[r2SCAN+rVV10] (110) SrNdGaO₄ surface (#107) (remark: 4f levels left out): ionization energy = 6.1 eV
[DFT (r2SCAN)] LaAgTe2 (P21/c), (11-1) surface: ionization energy = 5.2 eV